- AlF3, recoiling F atom, α-AlF3 structure, bonded to 2 Al, 176-atom cell at 0 K, kicked about 3° off the line of one of its bonds, away from that neighbour, 29° from pointing at a bonded neighbour, 57° from the c axis, on a line that passes 0.8 Å from the F atom 5.0 Å ahead, one trajectory after a recoil of 39.1 eV: r²SCAN (remark: not checked against measurements) excess potential energy ΔE_pot over the pristine lattice at the trajectory's highest-energy snapshot 28.56 eV
- Si diffusion along the Σ3 (110) twist grain boundary in bcc Mo: RPBE (remark: the same calculation in r2SCAN missed its lab check) energy of Si in the substitutional position above its ground-state configuration there 0.00 eV, relative stability of the Si_Mo–V_Mo pair (energy above the most stable Si state there) 2.16 eV, energy penalty for Si as an interstitial or interstitialcy relative to its most stable state there 3.40 eV
- O interstitial near the SiO2/4H-SiC(1-100) interface, within amorphous SiO2, 0.1 Å off interface 2, attached to 3 Si in charge state q = +2, to 2 Si in charge state q = -2: TASK (remark: one site in one model; its rebonding leaves an atom further out short of a bond; its depth differs with its charge; the same calculation in HSE06 missed its lab check) effective correlation energy U_eff at charge state -1 -0.17 eV
- hydroxyl-covered monoclinic HfO2(-111) with OH densities of 2.3 nm⁻² (terminal) and 2.3 nm⁻² (bridging), surface Hf atom (bonded to 6 O, and to Cl of the adsorbate; 1.8 Å below the adsorbate-free surface's top heavy atom; one of 2 alike) beside intact adsorbed GaCl3, at a coverage of 0.76/nm²: HSE06 ΔSCF on r2SCAN+rVV10 geometries (remark: its lab check passed, but had no case like this; less sure for a transition metal in a compound) Hf 4f7/2 core-level shift with respect to the substrate line 0.11 eV
- amorphous SiO2 of low density, reaction Si-O + NH3 → Si-NH2 + H-O of one molecule with one Si-O bond, at one 1.61 Å bond picked as typical, with the attacked Si bonded to 4 O, and the leaving O to 2 Si at an angle of 146° to the bond, in the product: r2SCAN+rVV10 (remark: the glass is a bond-switching model) Bader charge on the attacked Si atom 3.22 e, AIM charge on the departing oxygen atom -1.48 e, atoms-in-molecules (AIM) net charge of the molecule's nitrogen -1.64 e, Bader charge of the transferred hydrogen 0.68 e
- Zr segregated to the coincidence interface between Ru(0001) and Ta-terminated TaN(0001) in the WC structure, solute coverage 1 atom per 1.01 nm², 16:13 coincidence cell, 13.9° rotation, TaN strained 2.2% and 2.2%: r²SCAN (remark: this method missed its lab check; an idealized interface, with no sites tried inside the TaN; the host has moments that may be an artifact; the conductor would break within itself first) Rice-Wang embrittlement energy per solute atom, signed negative for embrittlers and positive for cohesion enhancers, solute ending up on the TaN fracture surface 0.20 eV, solute-induced change in the work of separation per unit area, with the solute left on the TaN fracture surface 0.03 J m-2
- otherwise hydrogen-terminated diamond(111), reaction H(g) + NH2* → NH* + H2(g) (abstraction by a radical) at a surface C atom, with an H-terminated C neighbour, 0.88 nm² supercell: transition-state theory on HSE06-D3(BJ)//r2SCAN+rVV10 with a ωB97M-V cluster correction (remark: r2SCAN+rVV10 missed its lab check on barriers) log10 r (r in s⁻¹ per free site), from the gas phase at 1 Torr and 700 °C 2.6, log10 r (r in s⁻¹ per free site), from the gas phase at 1 Torr and 900 °C 3.0, log10 r (r in s⁻¹ per free site), from the gas phase at 1 Torr and 1100 °C 3.3
- an O vacancy holding one H in amorphous In-Si oxide (In:Si = 14:1): HISS (remark: a learned potential made the glass; not checked against measurements; only 6 of 12 sites gave a value) spread (1σ) over sites in the reaction energy per H of H2 gas filling the vacancy, with charge 0 empty and +1 filled and the Fermi energy at the CBM 0.27 eV
- reaction Ru(C2H5)Cp(CO)2* → RuCp(CO)2* + C2H5* on Ru(10-15) precovered with 1.8 (Cp) per nm², slab area 1.69 × 10⁻¹⁴ cm² per cell: harmonic transition-state theory on optB88-vdW//rev-vdW-DF2 (remark: the same calculation in rev-vdW-DF2 missed its lab check on clean surfaces' barriers; the barrier may be far too high, as the path may not begin at the reactant's lowest pose; may be too fast, as any rise to the separated fragments isn't counted) log10 of the rate constant of the forward reaction in s⁻¹ at 200 °C 1.9, log10 of the rate constant of the forward reaction in s⁻¹ at 300 °C 3.8, log10 of the rate constant of the forward reaction in s⁻¹ at 400 °C 5.2, log10 of the reactive sticking probability at 300 °C, assuming no blocking by the layer 0.0
- Ti adatom defect in free-standing monolayer TiS3: HSE (remark: the same atoms are lower as another defect; the spin is unsure; such sites, shapes and spins missed their lab check) total spin moment, charge state 0 2 Bohr magnetons
- gallium vacancy near the interface of Al2O3 with the (110) surface of In0.5Ga0.5As, 9.1 Å deep in In0.5Ga0.5As at the lower interface 2, In0.5Ga0.5As(110)/Al2O3, 4 As neighbours: HSE (remark: one site in one model; this method missed its lab check) isotropic 75As hyperfine parameter at the most spin-polarized atom in charge state -1 142.5 MHz
- a-In-Zn-O (cation ratio In:Zn = 2:1), O atom (bonded to 1 In and 3 Zn; 3.74 Å from the defect) at an O vacancy (charge +2; the missing O was bonded to 1 In and 3 Zn; nearest metals Zn at 1.8 Å, Zn at 2.0 Å, In at 2.7 Å, Zn at 2.7 Å and In at 3.3 Å): HSE06 on r2SCAN geometries (remark: such values missed their lab check; a learned potential made the glass) ¹⁷O NMR quadrupolar coupling parameter C_Q -2.74 MHz
- bare anatase TiO2 (001) slab, etch step COF2(g) → COF (on 1 O and 1 Ti) + F (on 1 Ti) (COF2 breaking its C-F bond), periodic surface cell, 1.28 nm² in area: rev-vdW-DF2//r2SCAN+rVV10 (remark: not checked against measurements; a barrierless path may exist; a higher saddle may lie on the way; the path starts from an adduct; the saddle covers only a later part of the step; the surface is metastable, as it has a lower form) intrinsic barrier from the adsorbed state 0.53 eV, transition-state energy relative to the separated reactants -1.64 eV
- adsorbate-free α-Al2O3(1-102), ordered monolayer of the amine C8H19N (R-NH2 → RNH2*, R = octyl), molecular coverage 4.11 nm⁻², 1 per periodic cell: BEEF-vdW on rev-vdW-DF2 geometries (remark: not checked against measurements) SAM formation energy per molecule vs the unfunctionalized surface and gas-phase precursor (negative if exothermic) -1.81 eV
- MgO (magnesium oxide), complex formed by a sodium substitutional on magnesium and a lithium substitutional on magnesium (Na(Mg)–Li(Mg)), charge -1, spin 1/2, about Cs symmetry, nucleus: Li with 5 O at 1.98 to 2.20 Å, part of the defect, 2.42 Å from the atom with the most spin: PBEsol on HSE06 geometries (remark: HSE06, which gave the structure, may spread the hole too far) ⁷Li Fermi contact coupling A_iso -1.90 MHz, anisotropic ⁷Li hyperfine constant b (A∥ = a + 2b) 0.85 MHz, nuclear quadrupole coupling constant of lithium-7 0.00 MHz, atomic spin population (Voronoi partitioning) 0.000 electrons
- GaN (gallium nitride), silver at an interstitial site (Ag(i)), q = +2, S = 1/2, approximate Cs symmetry: r2SCAN on HSE06 geometries spin population summed over all Ag atoms 0.12 electrons, spin population summed over all Ga atoms -0.01 electrons, spin population summed over all N atoms 0.89 electrons
- a-Ga-Zn-O (cation ratio Ga:Zn = 5:1), O atom (bonded to 2 Ga and 1 Zn; 1.83 Å from the defect) at interstitial H (charge +1; as a hydroxyl; nearest metals Ga at 2.3 Å, Zn at 2.4 Å, Zn at 2.8 Å, Ga at 3.0 Å and Ga at 3.3 Å): r²SCAN (remark: not checked against measurements; a learned potential made the glass; without the cell's charged background, about 0.2 eV higher per unit of positive charge; with the core hole its sign may differ) initial-state O 1s core-level shift (CLS) from the mean O binding energy in the defect-free film 0.47 eV, initial-state contribution to the O 1s binding energy shift, referenced to the same atom with no defect present 0.57 eV
- amorphous Hf0.5Zr0.5O2 on an amorphous SiO2 substrate, O atom (bonded to 3 Zr at 2.06 to 2.13 Å; 3.1 Å from the defect's centre; 5.5 Å into the amorphous Hf0.5Zr0.5O2 from the interface) at interstitial H (charge -2; spin moment 1 μB; 4.5 Å into the amorphous Hf0.5Zr0.5O2 from the interface) in a stack: r2SCAN ΔSCF on HSE06 geometries (remark: atoms' shifts narrowly missed their lab check; one small model of the interface; the mean of any spin-split line; includes a wider rearrangement of the stack) core-level shift (CLS) of O 1s from its mean binding energy inside the pristine (defect-free) amorphous Hf0.5Zr0.5O2 -0.50 eV
- SiO2 on Si0.75Ge0.25(110) strained to Si, O atom (bonded to 2 Si at 1.59 to 1.72 Å with an angle of 133°; 2.3 Å from the defect's centre; 1.2 Å into the amorphous SiO2 from the interface) at interstitial H (charge -1; 0.1 Å into the Si0.75Ge0.25 from the interface) in a stack: HSE06 ΔSCF (remark: atoms' shifts narrowly missed their lab check; one small model of the interface) core-level shift (CLS) of O 1s from its mean binding energy inside the pristine (defect-free) amorphous SiO2 -2.34 eV
- GeH2(SiH3)-H + H2O2 + F⁻ in water, oxidation at the Ge-H bond (cluster model of SiGe), 1 mol dm⁻³ preassociated etchant, 3 further water molecules treated explicitly, oxidation in one elementary step: PBE0-D3(BJ)/SMD//B3LYP-D4 (remark: this method missed its lab check) Gibbs free energy of the reactant complex relative to the separated reactants at 25 °C 23.5 kJ mol⁻¹, ΔG‡ relative to separated reactants for Ge-O bond formation, H-O bond formation, Ge-H bond breaking, O-O bond breaking and H transfer, 25 °C 132.5 kJ mol⁻¹, G_rel of the product complex (25 °C, reference: infinitely separated reactants) -341.9 kJ mol⁻¹
- bare Si(100), with buckled dimers (p(2×2)), etch step CF3I(g) → CF3 (on 1 Si) + I (on 1 Si) (CF3I breaking its C-I bond), 1.18 nm² cell: transition-state theory on RPBE//r2SCAN+rVV10 (remark: not checked against measurements) log₁₀ of the barrier-crossing rate (s⁻¹ per free site) from the gas phase at 600 °C and 1 Torr 0.5, log base 10 of the per-second reaction rate constant of the adsorbed species at 25 °C 5.8, log base 10 of the per-second reaction rate constant of the adsorbed species at 250 °C 9.0
- amorphous In-Ga-Zn oxide (In:Ga:Zn = 2:1:1), O atom (neighbours In at 2.05 Å (which has 4 O), In at 2.07 Å (5 O), In at 2.12 Å (5 O); 2.22 Å from the defect) at an O vacancy (charge +2; the missing O was bonded to 2 In and 2 Ga; nearest metals In at 2.2 Å, In at 2.5 Å, Ga at 2.5 Å, Ga at 2.6 Å and In at 3.0 Å): r2SCAN with half a core hole (remark: such values missed their lab check; a learned potential made the glass; includes a lasting rearrangement of the glass) chemical shift of the O K absorption edge onset vs. the same atom with the defect absent 0.37 eV, O K-edge absorption centroid shift relative to the same atom without the defect -0.16 eV
- otherwise clean Si(001)-2×1, reaction CH3* + H* → CH4(g) (recombinative desorption) at facing atoms of two dimer rows (Si-CH3 and Ge-H), simulation box cross-sectional area: 2.36 nm2: r2SCAN+rVV10 (remark: not checked against measurements; a bare dimer is flat rather than buckled in some state; a structure isn't fully relaxed) E_adsorbed products − E_reactants, before desorption 1.60 eV
- Ti atom inserted into amorphous Ga2O3, E_F = E_g/2 above the VBM: r²SCAN (remark: not checked against measurements; a learned potential made the glass) minimum-energy charge state q 4 e